DFT results

Task: estimate the DFT-r2SCAN result for Ga5CoTb (space group P4/mmm, no. 123).
Answer: ε$_{2}$^inter(3 eV) 23 and ε$_{2}$^inter(5 eV) 8.0

Task: estimate the DFT-r2SCAN result for Au$_{2}$CuPt$_{3}$ (space group P-3m1).
Answer: ε$_{2}$^inter(3 eV) 10 and ε$_{2}$^inter(5 eV) 5.2

Task: estimate the DFT-r2SCAN result for Cu$_{4}$ZrSc$_{2}$Si$_{4}$ (space group Immm).
Answer: ε$_{2}$^inter(3 eV) 17 and ε$_{2}$^inter(5 eV) 11

Task: estimate the DFT-r2SCAN result for Ni2FeGe (space group P4/mmm).
Answer: ε$_{2}$^inter(3 eV) 14 and ε$_{2}$^inter(5 eV) 8.7

Q: What does DFT-r2SCAN give for Cr$_{2}$LaSi$_{2}$C (space group P4/mmm)?
A: The ε$_{2}$^inter(0.5 eV) is 47, the ε$_{2}$^inter(0.75 eV) is 38, the ε$_{2}$^inter(1 eV) is 31, the ε$_{2}$^inter(1.25 eV) is 27, the ε$_{2}$^inter(1.5 eV) is 23 and the ε$_{2}$^inter(2 eV) is 18.

Q: What does DFT-r2SCAN give for Y$_{3}$SeS$_{2}$ (space group Immm)?
A: The ε$_{2}$^inter(0.5 eV) is 83, the ε$_{2}$^inter(0.75 eV) is 17, the ε$_{2}$^inter(1 eV) is 6.9, the ε$_{2}$^inter(1.25 eV) is 4.0, the ε$_{2}$^inter(1.5 eV) is 2.7 and the ε$_{2}$^inter(2 eV) is 1.7.

Q: What does DFT-r2SCAN give for Pt$_{2}$B (space group Fddd)?
A: The ε$_{2}$^inter(3 eV) is 13 and the ε$_{2}$^inter(5 eV) is 8.9.

Task: estimate the r2SCAN+rVV10 result for HfIn$_{3}$Y$_{3}$Te$_{8}$ (space group R-3m).
Answer: ε$_{2}$^inter(0.5 eV) 0.32, ε$_{2}$^inter(0.75 eV) 0.16, ε$_{2}$^inter(1 eV) 0.29, ε$_{2}$^inter(1.25 eV) 1.7, ε$_{2}$^inter(1.5 eV) 4.4 and ε$_{2}$^inter(2 eV) 6.5

Q: What does DFT-r2SCAN give for ErNiGe2 (space group Immm)?
A: The ε$_{2}$^inter(0.5 eV) is 45, the ε$_{2}$^inter(0.75 eV) is 24, the ε$_{2}$^inter(1 eV) is 21, the ε$_{2}$^inter(1.25 eV) is 24, the ε$_{2}$^inter(1.5 eV) is 23 and the ε$_{2}$^inter(2 eV) is 19.

Task: estimate the r2SCAN+rVV10 result for Bi$_{4}$La$_{5}$Se (space group Immm).
Answer: ε$_{2}$^inter(0.5 eV) 3.3, ε$_{2}$^inter(0.75 eV) 1.3, ε$_{2}$^inter(1 eV) 1.6, ε$_{2}$^inter(1.25 eV) 4.8, ε$_{2}$^inter(1.5 eV) 8.3 and ε$_{2}$^inter(2 eV) 9.3

Q: What does DFT-r2SCAN give for Ag$_{3}$Pt$_{5}$ (space group Amm2)?
A: The ε$_{2}$^inter(0.5 eV) is 136, the ε$_{2}$^inter(0.75 eV) is 74, the ε$_{2}$^inter(1 eV) is 51, the ε$_{2}$^inter(1.25 eV) is 36, the ε$_{2}$^inter(1.5 eV) is 27 and the ε$_{2}$^inter(2 eV) is 19.

Task: estimate the DFT-r2SCAN result for FeYBN (space group P4/nmm).
Answer: ε$_{2}$^inter(0.5 eV) 25, ε$_{2}$^inter(0.75 eV) 11, ε$_{2}$^inter(1 eV) 11, ε$_{2}$^inter(1.25 eV) 19, ε$_{2}$^inter(1.5 eV) 15 and ε$_{2}$^inter(2 eV) 11